First-principles data

formula, space group, case, theory, "ballistic-limit conductance per cross-sectional area, current crossing the (001) plane [×10¹⁵ S/m²]", "ballistic-limit conductance per cross-sectional area, current crossing the (100) plane [×10¹⁵ S/m²]", "ballistic-limit conductance per cross-sectional area, current crossing the (010) plane [×10¹⁵ S/m²]", "ballistic-limit conductance per cross-sectional area, current crossing the (110) plane [×10¹⁵ S/m²]", "ballistic-limit conductance per cross-sectional area, current crossing the (101) plane [×10¹⁵ S/m²]", "ballistic-limit conductance per cross-sectional area, current crossing the (011) plane [×10¹⁵ S/m²]"
YNiAl4, Cmcm, "r2SCAN structure, axes a < c < b", DFT-PBEsol, 0.477, 0.540, 0.310, 0.527, 0.528, 0.450